reaction Hf(MeCp)* → Hf* + (MeCp)* on Hf/N-terminated HfN(100) / rev-vdW-DF2 (remark: DFT didn't follow the whole path) / r(Hf···C) of the scissile bond in the transition structure 3.24 angstrom / modulus of the imaginary harmonic frequency of the transition structure on a rigid slab 56 1/cm / net adsorbate charge at the transition state from Bader analysis -0.48 e / E_ZPE(TS) − E_ZPE(IS) -0.08 eV